First-principles data

At the r2SCAN meta-GGA level, InGa4Sb3P2 (Imm2) (remark: doubtful: the gap is so narrow that the bands may be inverted) shows an average electron effective mass of 0.05 m₀. According to GGA-PBEsol, CsRbK2ZnP2 (R3m) has an average electron effective mass of 0.28 m₀.